Relaxed structures from a DFT study of interstitial H near the interface of amorphous ZrO2 on amorphous Al2O3

They can include metastable forms and reference structures, such as a clean host or a free molecule. Learned potentials proposed many of the starting structures, and made any amorphous part.

A periodic cell (Al52HO158Zr40, charge +1), relaxed in r2SCAN:
251
Lattice="11 0 0 0 11 0 0 0 23.5601" pbc="T T T"
O 0.723 4.522 0.12
Zr 0.026 6.581 0.143
Al 3.297 7.139 0.065
Zr 4.648 2.243 0.42
Zr 1.14 9.481 0.393
O 9.64 3.076 0.463
O 3.734 5.414 0.541
O 7.107 7.227 0.53
O 2.331 0.168 0.554
Zr 8.146 1.905 1.042
O 10.092 8.305 1.046
Zr 4.5 9.976 1.035
Zr 8.027 8.902 1.092
O 1.668 7.566 1.249
O 4.395 7.768 1.403
O 8.538 10.988 1.38
O 7.463 4.929 1.594
O 0.866 1.954 1.656
O 6.315 9.808 1.793
Zr 5.353 5.78 1.876
O 4.395 1.058 1.979
O 5.018 3.649 1.983
Zr 0.033 3.833 2.141
O 10.249 5.88 2.098
O 0.765 9.82 2.387
O 7.005 1.662 2.718
O 3.329 9.869 2.679
Zr 2.078 0.599 2.767
O 1.626 4.328 3.079
Zr 10.661 8.031 3.058
O 8.505 8.948 3.118
Zr 2.995 7.925 3.244
Zr 8.283 5.326 3.42
O 3.957 6.132 3.367
O 6.668 6.696 3.35
O 9.459 3.548 3.483
Zr 7.414 10.745 3.525
Zr 5.17 2.39 3.612
O 1.278 7.049 3.886
O 3.302 1.586 4.106
O 9.088 0.721 4.18
O 6.93 3.925 4.235
O 9.389 6.944 4.382
O 0.984 0.745 4.465
O 6.032 9.527 4.463
Zr 2.656 5.019 4.631
O 4.394 3.911 4.696
Zr 7.452 7.928 4.887
Zr 8.337 2.479 5.015
O 10.895 8.945 4.962
O 3.427 8.393 5.142
O 6.482 1.407 5.179
Zr 10.414 10.829 5.521
O 1.817 3.408 5.643
O 8.435 9.695 5.617
O 7.516 5.97 5.695
Zr 2.343 1.411 5.985
Zr 5.805 4.761 5.999
Zr 10.872 7.151 6.094
O 1.576 5.933 6.177
Zr 4.762 9.44 6.168
O 4.149 0.41 6.282
O 10.021 1.951 6.267
O 10.176 5.161 6.277
O 4.134 5.917 6.438
O 7.711 3.447 6.711
O 6.506 8.3 6.671
O 1.3 10.862 6.772
O 4.857 3.258 7.192
Zr 0.731 4.127 7.216
Zr 5.756 1.418 7.444
Zr 8.486 5.228 7.541
O 1.091 8.095 7.463
O 9.367 7.325 7.632
Zr 7.814 9.699 7.584
O 9.927 10.447 7.568
O 7.787 0.805 7.663
Zr 2.857 6.908 7.706
O 1.569 2.324 7.906
O 5.825 10.357 7.927
O 6.418 5.301 7.971
O 3.754 8.748 7.972
Zr 9.556 1.618 8.256
O 10.003 3.737 8.424
Zr 0.753 9.882 8.465
O 1.525 5.452 8.555
O 3.989 1.012 8.868
Zr 5.093 4.22 9.042
O 6.184 2.427 9.227
O 4.098 6.066 9.424
O 0.009 0.743 9.519
O 8.403 9.288 9.493
Zr 4.321 10.059 9.549
O 8.603 5.591 9.568
Zr 2.259 1.787 9.783
O 3.211 3.657 9.777
O 2.204 10.437 9.83
Zr 9.479 7.451 9.918
O 0.066 8.723 10.05
O 8.939 2.177 10.131
O 5.803 8.508 10.158
O 2.296 7.42 10.272
Zr 2.115 5.348 10.507
O 0.822 3.711 10.638
Zr 9.61 4.058 10.629
O 5.85 10.967 10.678
Zr 5.654 1.902 11.126
O 5.601 4.059 11.08
O 10.671 6.074 11.093
Zr 4.504 7.277 11.079
Zr 7.298 9.624 11.195
O 3.728 1.606 11.443
Zr 10.197 0.853 11.47
O 3.695 9.124 11.459
O 8.476 7.856 11.604
Zr 1.578 8.958 11.575
O 1.307 1.439 11.756
O 8.226 0.348 11.944
O 8.258 4.469 12.152
O 3.269 5.926 12.197
O 6.193 6.573 12.213
O 10.19 2.733 12.28
Al 6.534 4.839 12.294
O 10.962 10.108 12.299
Al 0.901 3.173 12.367
Al 2.762 1.221 12.906
Al 10.797 6.289 12.871
O 6.496 2.123 12.954
O 1.159 7.465 13.021
Al 7.576 7.355 13.126
O 0.719 4.794 13.196
O 6.982 9.106 13.172
O 2.132 10.47 13.402
Al 8.131 1.344 13.53
O 2.244 2.898 13.54
O 9.131 6.323 13.691
O 4.279 0.633 13.803
Al 2.771 6.595 13.801
O 9.838 0.745 13.854
O 6.636 4.623 14.056
Al 8.425 4.559 14.143
O 3.583 8.19 14.138
Al 0.34 10.676 14.059
Al 5.64 1.529 14.407
Al 3.604 10.015 14.423
O 8.664 2.827 14.469
O 7.045 0.465 14.733
O 4.402 5.859 14.659
Al 1.553 4.088 14.832
Al 6.872 9.69 14.846
O 6.793 7.32 14.911
O 0.875 1.195 15.076
Al 10.247 2.125 15.081
O 1.971 5.832 15.243
Al 4.929 7.526 15.181
Al 5.412 4.606 15.311
O 10.83 9.635 15.392
O 10.854 3.834 15.476
O 5.202 9.49 15.456
O 5.227 2.8 15.578
O 8.241 9.17 15.836
O 3.097 10.808 15.945
O 8.447 5.21 15.966
Al 8.218 7.299 16.085
Al 2.207 1.338 16.216
O 2.41 3.192 16.163
O 9.995 7.076 16.387
O 9.654 1.209 16.483
Al 9.346 10.409 16.528
Al 10.267 5.188 16.599
Al 0.075 8.446 16.677
O 4.309 7.338 16.846
Al 2.303 6.252 16.981
O 5.864 4.89 17.06
Al 4.365 10.291 17.168
Al 5.51 2.387 17.342
O 1.643 7.915 17.331
O 5.327 0.709 17.508
O 7.252 2.845 17.523
Al 7.652 4.656 17.496
O 0.746 5.496 17.526
Al 8.513 1.652 17.709
O 7.36 7.137 17.674
O 10.365 9.691 17.81
O 8.044 10.97 17.817
O 2.492 1.544 17.927
Al 2.537 3.387 17.954
Al 5.608 7.592 17.993
O 9.598 4.373 18.101
O 3.207 5.163 18.077
O 5.541 9.313 18.197
O 2.986 10.067 18.38
O 4.417 3.149 18.597
Al 4.916 4.958 18.633
Al 2.145 8.653 18.863
Al 6.884 10.221 18.869
O 1.172 3.54 19.135
Al 0.159 5.045 19.197
O 7.617 5.088 19.25
O 9.133 2.054 19.282
Al 2.683 0.501 19.427
O 5.312 6.559 19.364
Al 8.012 6.938 19.443
Al 10.706 10.381 19.4
O 9.74 6.85 19.645
O 0.857 0.638 19.728
O 7.677 8.841 19.695
Al 8.827 3.828 19.761
O 0.693 8.991 19.836
O 3.058 7.908 20.148
O 1.127 6.236 20.158
O 6.697 0.406 20.276
Al 1.007 2.305 20.383
O 2.757 1.987 20.474
O 5.372 4.401 20.462
Al 8.266 1.253 20.632
Al 3.985 3.204 20.579
Al 0.011 7.551 20.581
O 9.476 10.818 20.59
O 10.259 4.242 20.725
O 3.721 10.62 20.753
Al 2.697 6.304 20.985
O 7.889 2.987 21.085
Al 5.714 6.052 21.182
O 7.263 6.927 21.169
O 2.99 4.525 21.334
Al 5.235 0.275 21.419
Al 7.221 8.659 21.385
Al 3.954 8.863 21.372
O 5.072 2.211 21.611
O 5.649 9.352 21.672
Al 6.409 3.432 21.851
O 4.326 6.943 21.935
O 0.438 2.405 22.083
O 0.016 8.108 22.282
Al 9.573 10.507 22.31
O 8.323 0.876 22.517
Al 10.348 3.866 22.525
O 6.383 5.035 22.614
O 1.943 6.37 22.637
O 8.345 9.285 22.596
H 7.51 0.384 22.723
O 9.408 5.504 22.936
O 3.116 8.93 23.034
Al 2.488 4.553 23.102
O 0.034 10.971 23.095
O 5.184 0.332 23.212
O 2.766 2.781 23.431
Al 1.271 1.552 23.485
O 6.639 2.637 23.522
Al 7.748 5.683 23.535

A periodic cell (Al52HO158Zr40, charge +1), relaxed in r2SCAN:
251
Lattice="11 0 0 0 11 0 0 0 23.5601" pbc="T T T"
O 0.703 4.578 0.095
Zr 10.945 6.633 0.093
Al 3.242 7.235 0.075
Zr 4.687 2.274 0.435
O 9.627 3.082 0.507
O 7.062 7.251 0.516
O 2.301 0.344 0.564
O 3.662 5.526 0.556
Zr 1.19 9.63 0.586
Zr 8.152 1.797 0.894
O 10.091 8.338 0.985
Zr 4.507 10.019 1.042
Zr 8.001 8.925 1.111
O 1.617 7.637 1.246
O 4.367 7.827 1.422
O 8.554 10.941 1.48
O 7.424 4.997 1.616
O 0.898 2.076 1.694
O 6.302 9.825 1.81
Zr 5.325 5.844 1.87
O 4.391 1.093 2.013
O 4.991 3.711 1.99
O 10.246 5.949 2.05
Zr 10.992 3.924 2.168
O 0.638 9.944 2.491
O 6.998 1.67 2.619
O 3.174 9.901 2.568
Zr 2.099 0.726 2.822
O 1.593 4.389 3.11
Zr 10.631 8.071 3.052
O 8.506 8.931 3.123
Zr 2.972 7.955 3.253
Zr 8.228 5.355 3.44
O 3.932 6.169 3.372
O 6.621 6.741 3.372
Zr 7.444 10.812 3.518
Zr 5.218 2.437 3.602
O 9.489 3.654 3.567
O 1.253 7.103 3.897
O 3.341 1.639 4.15
O 9.123 0.772 4.187
O 6.924 3.93 4.238
O 9.389 6.951 4.381
O 1.014 0.825 4.515
O 6.046 9.564 4.463
Zr 2.667 5.037 4.647
O 4.41 3.951 4.7
Zr 7.452 7.968 4.883
Zr 8.383 2.522 5.037
O 10.878 8.963 4.984
O 6.537 1.418 5.123
O 3.428 8.481 5.11
Zr 10.442 10.854 5.52
O 8.44 9.737 5.613
O 1.843 3.428 5.67
O 7.509 5.988 5.69
Zr 2.38 1.441 6.041
Zr 5.798 4.792 6.011
Zr 10.873 7.164 6.088
O 1.575 5.95 6.183
Zr 4.784 9.465 6.168
O 4.193 0.435 6.286
O 10.048 1.992 6.288
O 10.17 5.178 6.296
O 4.131 5.956 6.441
O 7.703 3.465 6.723
O 6.519 8.323 6.674
O 1.332 10.871 6.785
O 4.857 3.266 7.193
Zr 0.722 4.138 7.217
Zr 5.779 1.434 7.451
O 1.091 8.103 7.468
Zr 8.48 5.249 7.551
O 9.358 7.345 7.636
Zr 7.833 9.716 7.583
O 9.944 10.468 7.564
O 7.804 0.825 7.655
Zr 2.849 6.92 7.733
O 1.563 2.336 7.923
O 5.843 10.374 7.938
O 6.409 5.315 7.983
O 3.759 8.76 7.968
Zr 9.572 1.629 8.268
O 9.997 3.75 8.44
Zr 0.76 9.889 8.468
O 1.519 5.451 8.563
O 3.983 1.018 8.867
Zr 5.089 4.218 9.05
O 6.184 2.426 9.236
O 4.098 6.062 9.427
O 0.017 0.745 9.529
O 8.412 9.303 9.499
Zr 4.322 10.064 9.55
O 8.598 5.6 9.576
Zr 2.252 1.786 9.798
O 3.21 3.656 9.787
O 2.206 10.439 9.837
Zr 9.48 7.458 9.918
O 0.072 8.72 10.049
O 8.941 2.173 10.137
O 5.802 8.507 10.155
O 2.3 7.418 10.261
Zr 2.109 5.342 10.515
O 0.823 3.697 10.642
Zr 9.608 4.06 10.632
O 5.846 10.965 10.683
Zr 5.647 1.897 11.139
O 5.591 4.05 11.088
O 10.67 6.066 11.092
Zr 4.502 7.277 11.079
Zr 7.294 9.619 11.195
Zr 10.189 0.852 11.475
O 3.722 1.599 11.452
O 3.694 9.121 11.459
O 8.478 7.854 11.606
Zr 1.576 8.953 11.577
O 1.301 1.43 11.767
O 8.219 0.342 11.945
O 8.246 4.452 12.148
O 3.267 5.921 12.193
O 6.191 6.565 12.207
O 10.186 2.731 12.286
Al 6.525 4.833 12.295
O 10.958 10.103 12.289
Al 0.898 3.164 12.373
Al 2.757 1.207 12.915
Al 10.792 6.278 12.873
O 6.482 2.101 12.967
O 1.153 7.455 13.018
Al 7.572 7.343 13.123
O 0.725 4.788 13.191
O 6.97 9.091 13.168
O 2.125 10.453 13.397
Al 8.117 1.322 13.536
O 2.238 2.882 13.55
O 9.122 6.3 13.688
O 4.267 0.614 13.814
Al 2.762 6.575 13.8
O 9.828 0.729 13.857
Al 0.335 10.661 14.049
Al 8.415 4.532 14.136
O 6.628 4.609 14.054
O 3.573 8.168 14.134
Al 5.632 1.501 14.424
Al 3.593 9.992 14.424
O 8.647 2.803 14.472
O 7.04 0.436 14.735
O 4.393 5.836 14.66
Al 1.546 4.064 14.838
Al 6.859 9.663 14.844
O 6.781 7.296 14.901
O 0.863 1.169 15.086
Al 10.23 2.099 15.091
O 1.962 5.808 15.241
Al 4.918 7.504 15.18
Al 5.405 4.583 15.31
O 10.815 9.596 15.352
O 10.84 3.808 15.456
O 5.19 9.466 15.453
O 5.223 2.785 15.577
O 8.232 9.134 15.823
O 3.072 10.774 15.946
O 8.43 5.17 15.971
Al 8.2 7.264 16.083
Al 2.196 1.311 16.227
O 2.396 3.167 16.172
O 9.982 7.037 16.363
O 9.639 1.185 16.498
Al 9.328 10.382 16.503
Al 10.24 5.141 16.588
Al 0.062 8.411 16.634
O 4.299 7.318 16.844
Al 2.276 6.213 16.98
O 5.858 4.83 17.067
Al 4.353 10.28 17.166
Al 5.5 2.378 17.348
O 1.624 7.88 17.316
O 5.303 0.703 17.462
Al 7.649 4.574 17.495
O 0.722 5.438 17.507
O 7.252 2.78 17.559
O 7.324 7.106 17.658
Al 8.518 1.591 17.763
O 10.374 9.67 17.762
O 8.041 10.909 17.809
O 2.487 1.523 17.939
Al 2.531 3.361 17.965
Al 5.59 7.586 17.991
O 9.581 4.25 18.083
O 3.193 5.144 18.08
O 5.529 9.307 18.198
O 2.973 10.066 18.381
O 4.4 3.13 18.611
Al 4.907 4.938 18.638
Al 2.135 8.648 18.83
Al 6.895 10.174 18.884
O 1.156 3.494 19.139
Al 0.123 4.97 19.163
O 7.6 5.013 19.241
Al 10.704 10.379 19.341
Al 2.688 0.504 19.447
O 9.151 1.935 19.356
O 5.304 6.55 19.364
O 9.7 6.707 19.443
Al 7.954 6.86 19.417
O 0.853 0.614 19.744
O 7.642 8.76 19.697
Al 8.81 3.737 19.774
O 0.654 8.946 19.781
O 1.111 6.191 20.094
O 3.028 7.936 20.144
O 6.717 0.356 20.269
Al 0.975 2.28 20.415
Al 10.933 7.451 20.357
O 2.729 1.996 20.512
O 5.341 4.405 20.468
Al 3.954 3.216 20.613
O 9.48 10.608 20.586
O 10.25 4.188 20.73
O 3.752 10.648 20.739
Al 8.31 1.128 20.755
Al 2.657 6.346 20.968
O 7.893 2.942 21.115
Al 5.66 6.051 21.201
O 7.246 6.877 21.175
O 2.962 4.581 21.348
Al 5.278 0.282 21.435
Al 7.155 8.613 21.386
Al 3.922 8.903 21.377
O 5.071 2.214 21.607
O 5.621 9.35 21.7
Al 6.407 3.43 21.844
O 4.282 6.978 21.935
O 10.585 8 22
Al 9.901 9.679 22.04
O 0.447 2.386 22.143
O 8.219 0.865 22.541
Al 10.316 3.855 22.548
O 6.32 5.04 22.626
O 1.86 6.508 22.601
O 8.257 9.303 22.593
H 8.081 10.91 22.707
O 9.358 5.482 22.944
O 10.995 10.605 22.973
Al 2.469 4.662 23.105
O 3.115 9.013 23.053
O 5.127 0.36 23.223
O 2.829 2.925 23.446
Al 1.414 1.797 23.548
O 6.611 2.715 23.539
Al 7.694 5.694 23.533

A periodic cell (Al52HO158Zr40, charge -1), relaxed in r2SCAN:
251
Lattice="11 0 0 0 11 0 0 0 23.5601" pbc="T T T"
O 6.633 2.615 0.042
Al 3.204 7.136 0.127
O 0.643 4.518 0.2
Zr 10.964 6.552 0.156
Zr 4.633 2.284 0.415
O 6.935 7.272 0.426
Zr 1.047 9.467 0.378
O 2.26 0.14 0.577
O 9.611 3.07 0.618
O 3.655 5.421 0.599
Zr 8.177 1.718 0.885
O 10.038 8.273 1.052
Zr 7.975 8.882 1.085
Zr 4.455 9.98 1.062
O 1.622 7.561 1.325
O 4.334 7.779 1.432
O 8.616 10.852 1.384
O 7.409 5.061 1.473
O 0.838 1.93 1.698
Zr 5.339 5.815 1.847
O 6.285 9.824 1.803
O 4.326 1.076 1.985
O 5.015 3.676 1.998
O 10.181 5.864 2.13
Zr 0.01 3.805 2.158
O 0.716 9.812 2.405
O 6.99 1.575 2.623
O 3.308 9.862 2.736
Zr 2.08 0.594 2.771
O 1.639 4.321 3.082
Zr 10.611 8.053 3.05
O 8.469 8.907 3.129
Zr 8.284 5.333 3.269
Zr 2.938 7.917 3.269
O 3.932 6.148 3.388
O 6.646 6.694 3.355
Zr 7.412 10.738 3.54
Zr 5.194 2.369 3.572
O 9.481 3.61 3.561
O 1.201 7.067 3.963
O 3.309 1.585 4.125
O 9.101 0.745 4.153
O 6.941 3.924 4.181
O 9.361 6.929 4.393
O 0.995 0.744 4.484
O 6.011 9.505 4.467
Zr 2.686 4.968 4.617
O 4.418 3.881 4.709
Zr 7.449 7.899 4.883
Zr 8.348 2.509 4.986
O 10.847 8.965 4.97
O 6.505 1.399 5.13
O 3.396 8.367 5.187
Zr 10.403 10.849 5.503
O 8.393 9.742 5.594
O 1.821 3.377 5.659
O 7.473 5.982 5.75
Zr 2.367 1.396 5.99
Zr 5.829 4.719 6.003
Zr 10.924 7.131 6.026
O 1.613 5.896 6.167
Zr 4.765 9.42 6.164
O 4.178 0.39 6.273
O 10.018 1.956 6.267
O 10.192 5.18 6.3
O 4.173 5.895 6.46
O 7.697 3.458 6.686
O 6.511 8.302 6.681
O 1.321 10.849 6.78
O 4.851 3.223 7.213
Zr 0.733 4.119 7.213
O 1.092 8.068 7.445
Zr 5.755 1.394 7.469
Zr 8.48 5.256 7.533
O 9.931 10.443 7.549
O 9.339 7.352 7.627
Zr 7.821 9.688 7.57
O 7.787 0.803 7.672
Zr 2.883 6.886 7.685
O 1.539 2.313 7.926
O 5.828 10.341 7.945
O 6.422 5.246 8.017
O 3.756 8.728 7.989
Zr 9.564 1.608 8.25
O 9.996 3.733 8.415
Zr 0.75 9.86 8.442
O 1.542 5.441 8.549
O 3.939 0.978 8.829
Zr 5.096 4.165 9.069
O 6.144 2.365 9.279
O 4.097 6.037 9.432
O 10.988 0.713 9.525
O 8.415 9.316 9.498
O 8.61 5.597 9.561
Zr 4.309 10.056 9.553
Zr 2.25 1.767 9.78
O 3.202 3.633 9.804
O 2.185 10.413 9.835
Zr 9.48 7.459 9.887
O 0.073 8.708 10.041
O 8.938 2.177 10.119
O 5.804 8.502 10.158
O 2.304 7.412 10.288
Zr 2.111 5.342 10.503
O 0.81 3.706 10.625
Zr 9.62 4.059 10.602
O 5.825 10.954 10.692
O 5.613 4.024 11.117
O 10.686 6.071 11.065
Zr 4.493 7.272 11.066
Zr 5.677 1.876 11.248
Zr 7.294 9.625 11.184
O 3.738 1.56 11.448
Zr 10.161 0.859 11.469
O 3.691 9.12 11.463
O 8.48 7.843 11.577
Zr 1.564 8.967 11.566
O 1.296 1.434 11.742
O 8.177 0.39 11.936
O 8.276 4.462 12.121
O 3.277 5.904 12.194
O 6.2 6.588 12.186
O 10.183 2.732 12.27
Al 6.564 4.861 12.273
O 10.911 10.102 12.292
Al 0.889 3.167 12.351
Al 10.805 6.283 12.843
Al 2.751 1.222 12.907
O 1.155 7.459 13.006
O 6.42 2.057 13.094
Al 7.597 7.346 13.111
O 0.708 4.785 13.183
O 7.039 9.099 13.161
O 2.089 10.457 13.35
O 2.228 2.895 13.516
Al 8.075 1.339 13.567
O 9.154 6.321 13.67
Al 2.777 6.579 13.787
O 4.199 0.636 13.887
O 9.8 0.747 13.871
O 6.708 4.74 14.026
Al 0.298 10.675 14.047
Al 8.466 4.57 14.141
O 3.537 8.181 14.118
Al 3.535 9.984 14.384
O 8.659 2.837 14.472
O 4.431 5.922 14.65
Al 5.58 1.394 14.682
O 7.098 0.394 14.76
Al 1.557 4.051 14.829
Al 6.898 9.632 14.85
O 6.82 7.375 14.922
O 0.849 1.182 15.062
Al 10.224 2.121 15.103
O 1.991 5.798 15.222
Al 4.919 7.58 15.171
Al 5.497 4.716 15.284
O 5.183 9.477 15.361
O 10.8 9.657 15.401
O 5.266 2.978 15.455
O 10.852 3.834 15.478
O 8.237 9.181 15.916
O 2.932 10.627 15.931
O 8.47 5.228 15.98
O 2.41 3.107 16.122
Al 8.239 7.307 16.122
Al 2.193 1.255 16.203
O 10.018 7.099 16.381
O 9.653 1.248 16.559
Al 10.261 5.198 16.602
Al 9.325 10.446 16.571
O 5.227 0.821 16.686
Al 0.078 8.482 16.689
O 4.362 7.429 16.854
O 5.942 4.975 17.044
Al 2.281 6.26 16.952
Al 4.35 10.297 17.047
Al 5.541 2.461 17.152
O 1.657 7.939 17.323
O 7.27 2.844 17.454
Al 7.698 4.644 17.546
O 0.739 5.532 17.495
O 7.419 7.156 17.712
Al 8.53 1.704 17.815
O 10.364 9.719 17.831
O 8.041 0.015 17.919
O 2.542 1.461 17.903
Al 2.674 3.307 17.89
O 3.222 5.175 17.977
Al 5.673 7.677 17.986
O 9.6 4.39 18.121
O 5.629 9.449 18.072
O 4.474 3.123 18.358
O 3.078 10.074 18.417
Al 4.896 4.98 18.564
Al 2.182 8.665 18.866
O 1.294 3.512 19.011
Al 6.977 10.118 18.962
Al 0.312 4.995 19.15
O 7.614 5.034 19.336
O 5.42 6.625 19.343
Al 10.7 10.402 19.442
Al 2.64 0.518 19.466
O 8.98 2.159 19.451
Al 7.933 6.883 19.538
O 0.805 0.715 19.743
O 9.652 6.895 19.786
O 7.531 8.7 19.812
O 0.715 9.015 19.834
Al 8.931 3.929 19.932
O 1.14 6.291 20.1
O 3.064 7.9 20.16
O 6.584 0.245 20.29
O 5.054 4.493 20.301
Al 0.95 2.442 20.415
O 2.733 2.03 20.471
H 6.913 2.446 20.519
O 9.372 10.751 20.537
O 10.567 4.178 20.634
Al 0.001 7.576 20.599
Al 8.102 1.204 20.691
Al 3.897 3.257 20.804
O 3.659 10.623 20.819
Al 2.647 6.301 21.047
Al 5.604 5.982 21.156
O 7.214 6.822 21.347
O 2.814 4.513 21.446
Al 3.886 8.853 21.427
Al 5.194 0.24 21.49
Al 7.13 8.581 21.536
O 8.459 3.578 21.677
O 5.021 2.276 21.75
O 5.567 9.307 21.802
Al 6.682 3.266 21.931
O 4.25 6.898 21.955
O 0.379 2.395 22.142
O 0.051 8.11 22.304
Al 9.437 10.611 22.31
O 8.351 0.999 22.449
Al 10.095 3.792 22.511
O 6.223 4.904 22.528
O 8.331 9.265 22.614
O 1.866 6.375 22.686
O 9.365 5.602 22.944
O 3.034 8.907 23.064
O 10.963 10.948 23.084
Al 2.38 4.547 23.2
O 5.059 0.344 23.253
Al 7.611 5.774 23.283
Al 1.215 1.543 23.51
O 2.712 2.777 23.488
